| formula | case | method | remark | energy of the final state relative to the neutral dangling bond alone, H2 in the gas and a hole at the valence edge of 4H-SiC [eV] |
|---|---|---|---|---|
| C3≡Si• dangling bond near the Al<sub>2</sub>O<sub>3</sub>/4H-SiC(0001) interface | 0.8 Å into the 4H-SiC from interface 1, the Si face, (0001), of 4H-SiC against Al2O3, total charge +1, reaction: Si-H + H in a bond of the channel → bare Si + H2 | HSE06 | one path at one site in one model; an end point may not be fully relaxed; the path dips below its end; this method missed its lab check | -1.74 |
| C DB with three Si nearest neighbours near the interface of SiO<sub>2</sub>/4H-SiC, polar faces | 0.8 Å into the 4H-SiC from interface 2, the C face, (000-1), of 4H-SiC against SiO2, total charge +1, reaction: C-H + H in a bond of the channel → bare C + H2 | HSE06 | one path at one site in one model; an end point may not be fully relaxed; this method missed its lab check | 0.14 |